[r²SCAN+rVV10] CrYS₃ (space group Pnma): K_0 = 94 GPa
[r2SCAN meta-GGA] Pd₇Ir₄Mn₉ (space group P4mm): K_0 = 169 GPa
[DFT (PBEsol)] FeV2N3 (space group P-6m2): K_0 = 308 GPa
[r2SCAN meta-GGA] Mo3Cr (space group P4/nmm): K_0 = 205 GPa